Computed values

formula  space group  method  result
As4O2SeS3  P1  rVV10  orientationally averaged effective hole mass (harmonic average) 0.708 mₑ; modulus of rigidity (Hill average) 10.31 GPa; Young's modulus E in the Hill approximation 26.38 GPa; maximum zone-centre phonon frequency ω_max of the modelled cell 655.9 1/cm; Voigt-Reuss-Hill Poisson ratio ν_VRH 0.280
YBS3  C2/m  GGA-PBEsol  lowest Γ-point phonon frequency excluding acoustic modes (imaginary reported as negative) 108.0 1/cm; ε_∞ (isotropic average) 7.925; long-wavelength index of refraction (isotropic average) 2.815
Al2TeSe4  I4/m  G0W0+BSE  BSE refractive index at 589 nm 3.091
TaHf2MoCo2  Fmm2  HSE  volume 15.8 Å^3/atom